{"formula": "ZrGeO4", "sg": "I-4m2", "xc": "HSE06", "calculated Eg (direct) [eV]": 5.292, "Voigt–Reuss–Hill shear modulus [GPa]": 61.53, "Hill Young's modulus EH [GPa]": 166.9, "elastic tensor component C11 [GPa]": 323.1, "elastic tensor component C12 [GPa]": 113.2, "elastic tensor component C13 [GPa]": 148.3}
{"formula": "In5As3S3", "sg": "Pmm2", "xc": "r2SCAN", "calculated Eg (direct) [eV]": 0.660}